Computed values

With harmonic transition-state theory on RPBE//rev-vdW-DF2, we obtain for the reaction (CH3)2NNH2* → N(CH3)2* + NH2* on Ir(111) precovered with 2.5 Me-amd per nm² (1.61 nm² cell, Me-amd: N,N'-dimethylacetamidinate) (remark: may be too fast, as any rise to the separated fragments isn't counted; the reactant is unbound in this method, so this means little) a log10 kf(200 °C) in s⁻¹ of 7.8, a log10 kf(300 °C) in s⁻¹ of 8.7 and a log10 kf(400 °C) in s⁻¹ of 9.3.

Calculations on the reaction Al(C2H5)(Cp)* → Al(C2H5)* + (Cp)* on Al/Co-terminated CoAl(110) with harmonic transition-state theory on RPBE//rev-vdW-DF2 (remark: an adsorbate's ring lies on the surface, and has nearly left its metal) yield a log10 kf(200 °C) in s⁻¹ of 9.9, a log10 kf(300 °C) in s⁻¹ of 10.6 and a log10 kf(400 °C) in s⁻¹ of 11.0.

Calculations on the decomposition of surface-bound CH3CH(CH3)OH to surface-bound CH3CH(CH2)OH and H on Ru(0001) with 4.9 coadsorbed C2H5 per nm² (supercell area of 1.02 nm²) with harmonic transition-state theory on optB88-vdW//rev-vdW-DF2 (remark: the same calculation in rev-vdW-DF2 missed its lab check on clean surfaces' barriers; the layer has a lower arrangement that the search missed; the search may have missed a lower arrangement of the layer; may be too fast, as any rise to the separated fragments isn't counted) yield a log10 kf(200 °C) in s⁻¹ of 3.2, a log10 kf(300 °C) in s⁻¹ of 4.8 and a log10 kf(400 °C) in s⁻¹ of 5.9.

Calculations on the elementary step Al(N(CH3)2)3* → Al(N(CH3)2)2* + N(CH3)2* on a CO-precovered (8.5 nm⁻²) Al/Ni-terminated NiAl(110) slab (supercell area of 1.64 nm²) with harmonic transition-state theory on RPBE//rev-vdW-DF2 (remark: the surface itself rearranges; may be too fast, as any rise to the separated fragments isn't counted; the reactant is unbound in this method, so this means little) yield a log10 kf(200 °C) in s⁻¹ of -14.2, a log10 kf(300 °C) in s⁻¹ of -10.0 and a log10 kf(400 °C) in s⁻¹ of -7.0.

Calculations on splitting of CHCHCH* into co-products C2H2* and CH* on the (100) face of rhodium with harmonic transition-state theory on rev-vdW-DF2 (remark: this method missed its lab check on barriers) yield a log10 kf(200 °C) in s⁻¹ of 4.7, a log10 kf(300 °C) in s⁻¹ of 6.2, a log10 kf(400 °C) in s⁻¹ of 7.3 and a log₁₀(k_−1/s⁻¹), reverse step, per site with θ = 1 for each reacting adsorbate, T = 300 °C of -0.9.

With harmonic transition-state theory on rev-vdW-DF2, we obtain for NH* + O* → OH* + N* on RuAl (110), mixed Al–Ru terminated surface (remark: this method missed its lab check on barriers) a log10 of the forward rate coefficient in s⁻¹ per surface site at 200 °C, for unit coverages of the reactants of -0.4, a log10 of the forward rate coefficient in s⁻¹ per surface site at 300 °C, for unit coverages of the reactants of 2.0, a log10 of the forward rate coefficient in s⁻¹ per surface site at 400 °C, for unit coverages of the reactants of 3.7 and a log₁₀(k_−1/s⁻¹), reverse step, per site with θ = 1 for each reacting adsorbate, T = 300 °C of 5.1.

Calculations on the reaction NH3* + I* → NH2* + HI* on the Mo(111) surface with harmonic transition-state theory on r2SCAN+rVV10//rev-vdW-DF2 (remark: the same calculation in rev-vdW-DF2 missed its lab check on barriers; the barrier may be too low, as DFT didn't follow the whole path; the saddle is mainly another motion than the bond's breaking) yield a log10 of the forward rate coefficient in s⁻¹ per surface site at 200 °C, for unit coverages of the reactants of -12.8, a log10 of the forward rate coefficient in s⁻¹ per surface site at 300 °C, for unit coverages of the reactants of -8.2, a log10 of the forward rate coefficient in s⁻¹ per surface site at 400 °C, for unit coverages of the reactants of -5.0 and a log₁₀(k_−1/s⁻¹), reverse step, per site with θ = 1 for each reacting adsorbate, T = 300 °C of 7.4.

Calculations on cleavage of chlorine from surface-bound AlCl2I, with AlClI and Cl both staying adsorbed, on Ni2Al3(10-11) terminated by aluminum with harmonic transition-state theory on optB88-vdW//rev-vdW-DF2 (remark: the same calculation in rev-vdW-DF2 missed its lab check on barriers) yield a log10 kf(200 °C) in s⁻¹ of 9.1, a log10 kf(300 °C) in s⁻¹ of 9.8, a log10 kf(400 °C) in s⁻¹ of 10.3, a log₁₀(k_−1/s⁻¹), reverse step, per site with θ = 1 for each reacting adsorbate, T = 300 °C of 9.7 and a log10 of the reactive sticking coefficient at 300 °C of 0.0.